With HSE06 ΔSCF on r²SCAN geometries, we obtain for an O atom (neighbours Zn at 1.94 Å (which has 4 O), Zn at 1.98 Å (4 O), Zn at 1.99 Å (5 O), Zn at 2.15 Å (4 O); 3.55 Å from the defect) at an O vacancy (charge 0; the missing O was bonded to 4 Zn; nearest metals Zn at 1.5 Å, Zn at 1.9 Å, Zn at 2.2 Å, Zn at 2.3 Å and Zn at 3.3 Å) in amorphous ternary oxide containing indium and zinc in a mole ratio of 1 to 3 (remark: not checked against measurements; a learned potential made the glass; includes a lasting rearrangement of the glass) a core-level O 1s binding-energy shift (relative to its element's mean in the defect-free film) of -0.22 eV.
With r2SCAN, we obtain for oxygen vacancy in amorphous Ga–Zn–O (Ga:Zn = 2:1) (number of atoms: 168, sample index: 2) (remark: a learned potential made the glass; not checked against measurements) a mean energy over all O sites, relative to the most stable form found (charge +2, each only locally relaxed) of 1.98 eV and a standard deviation of the energy over all O sites (charge +2, each only locally relaxed) of 0.85 eV.
With scalar-relativistic r²SCAN, we obtain for the O–Bi pair (neutral atoms, isolated) (lowest electronic state obtained, classical binary collision, repulsive part of the potential only, bismuth on oxygen at rest, incident energy in the lab frame) (remark: not checked against measurements) a nuclear stopping cross section (at 1406 eV) of 635 eV Å², a nuclear stopping cross section (at 4219 eV) of 1150 eV Å², a nuclear stopping cross section (at 14062 eV) of 1950 eV Å² and a nuclear stopping cross section (at 42186 eV) of 2800 eV Å².
With r²SCAN+rVV10, we obtain for the reaction Ru(EtCp)(dmpd) → C14H19Ru* + H* (by C-H scission; Ru(EtCp)(dmpd) = (2,4-dimethylpentadienyl)(ethylcyclopentadienyl)ruthenium) at a full inhibitor layer of pyridine (bound by pyridine → pyridine*; 2.5 per nm²) on bare ruthenium(0001) (1.57 nm² surface unit cell) a reacting C-H distance at the transition state of 1.62 Å, a reacting H-Ru distance at the transition state of 1.65 Å and a reacting C-Ru distance at the transition state of 2.32 Å.